Calculated properties

Task: estimate the RPBE result for a regular Si-N bond near the interface of Si3N4 on Si(001) (0.5 Å into the Si from interface 1, total charge 0, reaction: Si-N + H2 → Si-H + H-N) (remark: one path at one site in one model; not checked against measurements).
Answer: forward barrier 1.41 eV, reverse barrier 1.34 eV and reaction energy (final less initial state) 0.07 eV

Q: What does HISS give for a regular O atom near the interface of amorphous Al2O3 on amorphous InGa3Zn2O8 (3.1 Å into the amorphous Al2O3 from interface 2, total charge +1, reaction: O-H → H on another O, sought towards the channel's middle) (remark: one path at one site in one model; not checked against measurements)?
A: The forward barrier is 0.30 eV, the reverse barrier is 0.35 eV and the reaction energy (final less initial state) is -0.05 eV.

Task: estimate the HISS result for an N dangling bond (backed by two Si) near the interface of Si2N2O on Si(001) (0.9 Å into the amorphous Si2N2O from interface 1, total charge 0, reaction: N-H → bare N + H in a nearby bond) (remark: one path at one site in one model; the bonds that change differ from those named; not checked against measurements).
Answer: forward barrier 2.85 eV

Q: What does HISS give for an O vacancy near the interface of HfO2/SiO2 on Si0.75Ge0.25(001) strained to Si (0.3 Å into the Si0.75Ge0.25 from interface 1, the upper (001) face of Si0.75Ge0.25 against SiO2, total charge 0, reaction: Si-Si + HF → Si-F + H-Si) (remark: one path at one site in one model; not checked against measurements)?
A: The forward barrier is 1.41 eV, the reverse barrier is 1.91 eV and the reaction energy (final less initial state) is -0.50 eV.

Task: estimate the RPBE result for a Si dangling bond (backed by three Si, a centre of the Pb family) near the interface of Si₄O₅N₂/Si(001) interface (0.9 Å into the Si from interface 1, total charge 0, reaction: Si• + H2 → Si-H + H) (remark: one path at one site in one model; the released atom ends up bonded, not free; the reactants have a lower arrangement; the same calculation in HSE06 missed its lab check).
Answer: forward barrier 0.12 eV and reaction energy (final less initial state) -0.15 eV

Task: estimate the r2SCAN+rVV10 result for regular Ga-O bond near the a-Al₂O₃/a-In₃GaZn₂O₈ interface (0.4 Å into the amorphous Al2O3 from interface 1, total charge 0, reaction: Ga-O + H2O → Ga-OH + H-O) (remark: one path at one site in one model; may include a change elsewhere in the stack; not checked against measurements).
Answer: forward barrier 0.93 eV

Q: What does HSE06 hybrid DFT give for an N vacancy close to the Si₃N₄/GaN interface for the two polar orientations of GaN (1.4 Å into the GaN from interface 1, the Ga face, (0001), of GaN against Si3N4, total charge +2, reaction: H in the N vacancy → the vacancy + H on a nearby anion) (remark: one path at one site in one model; not checked against measurements)?
A: The forward barrier is 2.35 eV, the reverse barrier is 1.49 eV and the reaction energy (final less initial state) is 0.86 eV.

Task: estimate the HSE06 hybrid DFT result for a regular Al-O bond near the interface of Al2O3 on Ga-terminated GaAs(001) (1.2 Å into the amorphous Al2O3 from interface 1, the upper cation-terminated (001) face of GaAs against Al2O3, total charge 0, reaction: Al-O + H2 → Al-H + H-O) (remark: one path at one site in one model; not checked against measurements).
Answer: forward barrier 0.67 eV, reverse barrier 0.23 eV and reaction energy (final less initial state) 0.44 eV

Q: What does r2SCAN meta-GGA give for oxygen vacancy (V_O) close to the interface between amorphous SiO₂ and amorphous InGaZnO₄ (model 2) (6.6 Å into the amorphous InGaZnO4 from interface 1, total charge +1, reaction: H in the O vacancy → the vacancy + H on a nearby anion) (remark: one path at one site in one model; not checked against measurements)?
A: The forward barrier is 1.39 eV.

Q: What does r2SCAN+rVV10 give for a regular Al-O bond near the interface of Al2O3 on Ge(001) (0.9 Å into the amorphous Al2O3 from interface 1, the upper (001) face of Ge against Al2O3, total charge 0, reaction: Al-O + H2 → Al-H + H-O) (remark: one path at one site in one model; not checked against measurements)?
A: The forward barrier is 2.30 eV.

Task: estimate the HSE06 hybrid DFT result for a germanium dangling bond back-bonded to three germanium atoms near the interface of GeO₂ with Ge(001) (0.9 Å into the Ge from interface 1, total charge 0, reaction: Ge-H + H′2 → Ge-H′ + HH′) (remark: one path at one site in one model; not checked against measurements).
Answer: forward barrier 2.91 eV, reverse barrier 2.96 eV and reaction energy (final less initial state) -0.06 eV

Task: estimate the HISS result for an O vacancy near the interface of amorphous Al2O3 on bixbyite In2O3(001) (0.0 Å into the bixbyite In2O3 from interface 1, total charge +1, reaction: H in the O vacancy → the vacancy + H on a nearby anion) (remark: one path at one site in one model; not checked against measurements).
Answer: forward barrier 2.17 eV

Task: estimate the RPBE result for an O vacancy near the SiO₂/Si₀.₇₅Ge₀.₂₅(001) interface, Si₀.₇₅Ge₀.₂₅ coherently strained to Si (0.9 Å into the Si0.75Ge0.25 from interface 1, total charge 0, reaction: Si-Si + H2 → Si-H + H-Si) (remark: one path at one site in one model; the reactants have a lower arrangement; not checked against measurements).
Answer: forward barrier 1.47 eV and reaction energy (final less initial state) -0.28 eV

Q: What does HSE06 hybrid DFT give for a Si dangling bond (backed by two O and one Si) near the interface of SiO2 on Si(110) (1.4 Å into the amorphous SiO2 from interface 1, total charge 0, reaction: Si• + H2 → Si-H + H) (remark: one path at one site in one model; the released atom ends up bonded, not free; this method missed its lab check)?
A: The forward barrier is 0.84 eV, the reverse barrier is 0.82 eV and the reaction energy (final less initial state) is 0.02 eV.

Q: What does r2SCAN meta-GGA give for a near-interface Ga dangling bond backed by three N, SiO₂ on the polar faces of GaN (0.7 Å into the GaN from interface 1, the Ga face, (0001), of GaN against SiO2, total charge +1, reaction: Ga-H + H on an anion → bare Ga + H2) (remark: one path at one site in one model; not checked against measurements)?
A: The forward barrier is 0.33 eV, the reverse barrier is 0.13 eV and the reaction energy (final less initial state) is 0.20 eV.

Q: What does r2SCAN meta-GGA give for a silicon dangling bond with three carbon back bonds near the interface between SiO₂ and the polar surfaces of 4H-SiC (0.8 Å into the 4H-SiC from interface 1, the Si face, (0001), of 4H-SiC against SiO2, total charge 0, reaction: Si-H → bare Si + H in a nearby bond) (remark: one path at one site in one model; the bonds that change differ from those named; the reactants have a lower arrangement; a lower spin state wasn't relaxed; the same calculation in HSE06 missed its lab check)?
A: The forward barrier is 3.90 eV.

Task: estimate the r2SCAN+rVV10 result for a silicon dangling bond back-bonded to three silicon atoms near the interface of HfO₂ with Si(001) (0.7 Å into the Si from interface 2, the lower (001) face of Si against HfO2, total charge 0, reaction: Si• + H2 → Si-H + H) (remark: one path at one site in one model; the released atom ends up bonded, not free; the same calculation in HSE06 missed its lab check).
Answer: forward barrier 0.91 eV, reverse barrier 0.95 eV and reaction energy (final less initial state) -0.04 eV

Q: What does HISS give for an O vacancy near the interface of amorphous HfO2 on amorphous InGaZn4O7 (0.1 Å into the amorphous InGaZn4O7 from interface 2, total charge +2, reaction: H in the O vacancy + H on a nearby anion → the vacancy + H2) (remark: one path at one site in one model; not checked against measurements)?
A: The forward barrier is 1.13 eV, the reverse barrier is 0.12 eV and the reaction energy (final less initial state) is 1.01 eV.

Task: estimate the HSE06 hybrid DFT result for the As_2O≡Ga• defect near the interface of Al₂O₃ on cation-ended In₀.₅Ga₀.₅As(001) (0.5 Å into the In0.5Ga0.5As from interface 2, the lower cation-terminated (001) face of In0.5Ga0.5As against Al2O3, total charge 0, reaction: Ga-H + H′2 → Ga-H′ + HH′) (remark: one path at one site in one model; the reactants have a lower arrangement; not checked against measurements).
Answer: forward barrier 0.24 eV and reaction energy (final less initial state) -0.53 eV

Q: What does RPBE give for a Si dangling bond (backed by two Si and one O) near the interface of Al2O3 on Si(001) (0.6 Å into the Si from interface 1, the upper (001) face of Si against Al2O3, total charge 0, reaction: Si• + H2 → Si-H + H) (remark: one path at one site in one model; the released atom ends up bonded, not free; may include a change elsewhere in the stack; the same calculation in HSE06 missed its lab check)?
A: The forward barrier is 0.74 eV.

Q: What does HSE06 hybrid DFT give for an N dangling bond (backed by two Si) near the interface of Si3N4 on the polar faces of Al0.25Ga0.75N (2.4 Å into the amorphous Si3N4 from interface 2, the N face, (000-1), of Al0.25Ga0.75N against Si3N4, total charge 0, reaction: N• + H2 → N-H + H) (remark: one path at one site in one model; the released atom ends up bonded, not free; not checked against measurements)?
A: The forward barrier is 0.95 eV.

Task: estimate the LC-ωPBE result for a Si dangling bond (backed by three Si) near the interface of HfO2/SiO2 on Si(001) (model 2) (0.6 Å into the Si from interface 1, the upper (001) face of Si against SiO2, total charge 0, reaction: Si• + H2 → Si-H + H) (remark: one path at one site in one model; the same calculation in HSE06 missed its lab check).
Answer: forward barrier 1.07 eV

Q: What does r2SCAN meta-GGA give for an O vacancy near the interface of amorphous HfO2 on amorphous Al2O3 (0.1 Å into the amorphous Al2O3 from interface 1, total charge 0, reaction: the O vacancy + H2 → 2 H on its cations) (remark: one path at one site in one model; more than one step, with one saddle converged; a lower spin state wasn't relaxed; not checked against measurements)?
A: The forward barrier is 0.91 eV and the reverse barrier is 2.10 eV.

Task: estimate the HSE06 hybrid DFT result for O vacancy in the vicinity of the a-InGa₃Zn₂O₈/a-HfO₂ interface (1.7 Å into the amorphous InGa3Zn2O8 from interface 2, total charge +2, reaction: H in the O vacancy + H on a nearby anion → the vacancy + H2) (remark: one path at one site in one model; not checked against measurements).
Answer: forward barrier 0.70 eV, reverse barrier 0.45 eV and reaction energy (final less initial state) 0.25 eV